First-principles data

U9B2N9 (Cmmm, no. 65)
functional: r2SCAN
relative volume expansion due to spin polarization: 4.17 %
unit-cell deformation ΣM between spin-polarised and non-spin-polarised structures: 1.74 %